Compound & Symmetry & System & Functional & Calculated band gap [eV] \\
\hline
SrZrPdTe₃(010) & P2₁/m, No. 11 & 6.2 Å slab & DFT-PBEsol & 0.00 \\